Computed values

We ran hybrid DFT (HSE06) on Rb2ZnSeSO6 (R-3m) and found that its computed band gap is 5.49 eV.

In experiments on BaSe (Fm-3m), the band gap is 3.42 eV (NaCl type, single crystal, 2 K, indirect, X conduction band to Γ valence band). When rock-salt barium selenide is calculated with r2SCAN+D3(BJ), the computed band gap is 2.31 eV.

When InAl2BP4 (P3m1) is calculated with DFT (PBEsol) (remark: doubtful: the gap is so narrow that the bands may be crossed or inverted), the computed band gap is 0.08 eV.

We ran HSEsol on a sheet of GeSb2Se4 (-1% uniaxial strain in its plane, at right angles to a shortest lattice vector) and found that its computed band gap is 0.29 eV.